When the (001) surface of V2Ru3Be in P4/mmm is calculated with r²SCAN, the specific surface energy is 2.68 J m-2.
We ran r²SCAN on the (211) surface of Ba3Y2F12 in P4/mbm and found that its specific surface energy is 0.57 J m-2.